First-principles data

According to DFT-r2SCAN, SiBr2Cl [C2/m] has an energy of formation of -1.0 eV/atom.

At the DFT-r2SCAN level, Sc7Hg2Te2 [Imm2] (remark: the magnetic order is undecided) shows a largest atomic moment of 0.22 μB, a magnetisation of 0.10 T, a size of the spin polarisation at Fermi level of 8 % and a lead of parallel spins over the best other order of 3 meV per magnetic atom.

At the DFT-HSE06 level, GaSiO3 [P-31m] shows a calculated least direct gap of 5.44 eV.

According to the study of adsorption in HSE06+D4 (starting from r2SCAN's structures), AgCuS(130) [Cmcm] has an adsorption energy of H by HSE06+D4 of 1.05 eV.

According to DFT-r2SCAN, In4SiO8 [C2/m] has a shear modulus of 36 GPa and a Young's modulus of 93 GPa.

At the DFT-r2SCAN level, ZrNF(0001) [R-3m] shows an ionization energy of 6.2 eV.

According to DFT-r2SCAN, wolframite-type ScTaO4 [P2/c] has a static permittivity of 22.

According to DFT (LDA), a neutral In vacancy in Ti3NbIn2N2 [P3m1] has a change of the net moment by a vacancy of 0.00 μB.

At the DFT-r2SCAN level, SrGa12O19 [P63/mmc] shows a shear modulus of 85 GPa and a Young's modulus of 224 GPa.

According to DFT-r2SCAN, Be8Sn7SiAs12P4(120) [P1] (remark: may be polar) has a surface energy of 0.9 J/m2.

At the DFT-r2SCAN level, NbMo [Pm-3m] shows a calculated band gap of 0.0 eV.

At the DFT-r2SCAN level, Tl2Cu2SnTe4 [Fmm2] shows an energy of formation of -0.2 eV/atom.

At the DFT-HSE06 level, CdGaSbS [R3m] shows a calculated band gap of 0.9 eV.

According to DFT-HSE06, Sc2GeTe4 [C2/m] has a calculated least direct gap of 1.56 eV, a calculated band gap with spin-orbit coupling of 1.23 eV, a density of 5.36 g/cm³ and an energy above competing phases of 43 meV/atom.

At the DFT-r2SCAN level, Mg3Pt3Zn2 [P63/mcm] shows a bulk modulus of 110 GPa.

According to DFT-HSE06, MgAl2SiN4 [Pc] has a complexity factor of the electrons in HSE06 of 1, an electron mass in HSE06, in the lightest direction of 0.32 mₑ, an electron mass in HSE06, in the heaviest direction of 0.39 mₑ, a least vertical distance from the electrons' band to the next, near its edge, in HSE06 of 1.19 eV, an assured complexity factor of the electrons in HSE06 of 1 and an assured density-of-states mass of the electrons in HSE06 of 0.35 mₑ.